{"compound": "Si", "system": "complex formed by Bi at a substitutional site and Ge at a substitutional site, charge +1, atom: Bi with 3 Si at 2.62 Å and 1 Ge at 2.66 Å, part of the defect", "method": "r²SCAN ΔSCF", "remark": "such values missed their lab check, which had only other elements; one k-point can split like atoms by about 0.3 eV; the frozen core may make Bi's shifts too large", "Bi 4f BE shift referenced to the bismuth-on-silicon defect with charge +1 [eV]": -0.04, "Bi 4f BE shift due to initial-state effects, relative to the Bi-on-Si defect at q = +1 [eV]": -0.03, "core-hole screening contribution to the Bi 4f binding-energy shift with respect to substitutional Bi_Si with charge +1 [eV]": -0.01}